First-principles data

- (2×2)-O/Ru(0001) (1/4 ML O, hcp) with an additional 23.8 F nm⁻² adsorbed, lateral cell area of 1.01 nm²: r²SCAN+rVV10 (remark: a rebuilt layer, which a real surface needn't reach; from a provisional projection) mean F-Ru ICOHP (added F bonded to 2 Ru, with at least one of those over 0.6 Å above it) -2.68 eV, mean F-Ru bond order ICOBI (added F bonded to 2 Ru, with at least one of those over 0.6 Å above it) 0.29